Computed values

With WC, we obtain for cubic Sc3BSn (Pm-3m) a calculated VBM–CBM gap of 0.0 eV.
Calculations on Cs2Ga2BrCl5 (P1) (+2% biaxial strain in the (001) plane) with HSE06 yield a calculated VBM–CBM gap of 4.8 eV.
Calculations on orthorhombic Ti2Cr (Cmcm) with HSE12 yield a calculated VBM–CBM gap of 0.0 eV.
With r2SCAN, we obtain for tetragonal ordered Mg0.5Zn0.5SiP2 (I-4) a calculated VBM–CBM gap of 1.6 eV.
Calculations on zinc aluminate spinel (Fd-3m) with DD-PBE0 yield a calculated VBM–CBM gap of 7.4 eV.
With TASK, we obtain for rhombohedral ordered CoPSe0.25S0.75 (R3) a calculated VBM–CBM gap of 1.4 eV.
With r2SCAN, we obtain for orthorhombic Nb2PtAl3 (Cmmm) a calculated VBM–CBM gap of 0.0 eV.
Calculations on tetragonal Ca3Ga2O6 (I4/mmm) (at 6 GPa) with GW (G₀W₀@r²SCAN) yield a calculated VBM–CBM gap of 3.8 eV.